First-principles data

## SiC (P63mc), interstitial N at the C core of the Frank partial of vacancy type, 4H polytype, Burgers vector 1/4[0001], line along ⟨11-20⟩, fault plane (0001), lowest core structure found, one defect per 12.3 Å of line
r2SCAN results
remark: this method missed its lab check in Si; the clean core has a lower form, which was corrected for; the core shifts or is rebuilt, so it depends on the defects' spacing
defect–dislocation interaction energy at EF = Eg/2 above the VBM, attraction counted as positive, charge +1 at the core and 0 in bulk: 4.14 eV
defect–dislocation binding energy for q = +2, positive for attraction: 5.17 eV
defect–dislocation binding energy for q = +1, positive for attraction: 4.90 eV
defect–dislocation binding energy for q = 0, positive for attraction: 4.03 eV
defect–dislocation binding energy for q = -1, positive for attraction: 4.00 eV

## interstitial O near the interface of Al2O3 on As-terminated In0.5Ga0.5As(001), 0.4 Å into the In0.5Ga0.5As from interface 1, the upper As-terminated (001) face of In0.5Ga0.5As against Al2O3, bonded to 3 Al at charge 0, bonded to 3 Al at charge -2
r2SCAN results
remark: one site in one model; one charge is only metastable; the defect moves or rebonds away from this site; its depth differs with its charge; the same calculation in HSE06 missed its lab check
(0/-1) charge transition level above the VBM of In0.5Ga0.5As: -1.11 eV

## β-ZrF4(100), ligand transfer F* + HBr → Br* + HF, which hands Br to a top Zr atom (originally bonded to 6 F), 1.54 nm² cell
r2SCAN+rVV10 results
remark: this method missed its lab check on barriers; a barrierless path may exist; a more strongly bound state lies off this path
maximum energy climb along the path through desorption, from any state to a later one: 0.88 eV

## monoclinic arsenic tritelluride, substitutional palladium on the arsenic site, Wyckoff position 4i, 6-fold coordinated by Te, average bond length 2.87 Å
G0W0 from r2SCAN + r2SCAN+rVV10 relaxation energies results
remark: spin-orbit coupling matters here, and is left out; less sure for a partly filled d or f shell; not converged with the cell's size; not checked against measurements
ε(+1/0) − Ev: 0.48 eV

## bare, unpassivated (10-10) GaN, surface Ga atom (bonded to 3 N, and to Cl of the adsorbate; 0.1 Å below the adsorbate-free surface's top heavy atom; one of 2 alike) beside intact adsorbed ZrCl4, θ = 1.01 nm⁻²
PBEsol ΔSCF on r2SCAN+rVV10 geometries results
remark: its lab check passed, but had no case like this
Ga 2p3/2 relative binding energy (substrate line set to zero): 0.91 eV

## HNMe2 adsorbed on hydroxylated monoclinic ZrO2(-111), with 2.3 terminal OH, 2.3 bridging OH and 2.3 H2O per nm², coverage 0.75 per nm², intact
ωB97M-V//r2SCAN+rVV10 results
remark: not checked against measurements
adsorption energy E_ads (negative = exothermic): -1.30 eV

## hydroxylated SnO2(110) surface of rutile carrying 4.7 terminal plus 4.7 bridging OH per nm², surface Sn atom (bonded to 5 O, and to O of the adsorbate; 1.9 Å below the adsorbate-free surface's top heavy atom) beside the adsorbed product of the step OH* + EtOH → OEt* + H2O, θ = 0.78 nm⁻²
r2SCAN ΔSCF on r2SCAN+rVV10 geometries results
remark: its lab check passed, but had no case like this; the product may have lower forms
Sn 3d5/2 relative binding energy (substrate line set to zero): 0.02 eV
initial-state term of ΔEB(Sn 3d5/2) relative to the substrate line: -0.10 eV
final-state contribution to the Sn 3d5/2 core-level shift relative to the substrate peak: 0.12 eV

## AlInP2 (P-4m2), substitutional silver on the indium site
r2SCAN results
remark: this charge state isn't settled
Bader charge of the Ag atom in charge state +1: 0.21 e